Computed values

Cl-covered Cu(110) at a coverage of 8.4 Cl atoms/nm², starting from the clean surface, cell area 0.72 nm²; r2SCAN+rVV10 (remark: from a provisional projection); average Cl–Cu ICOHP of added Cl bonded to 2 Cu -1.74 eV; mean ICOBI per Cl–Cu bond, added Cl with 2 Cu neighbours 0.24